We ran r2SCAN on rhombohedral MnCr4Li5O10 (#166) and found that its magnetization M is 0.8 Bohr magnetons per atom.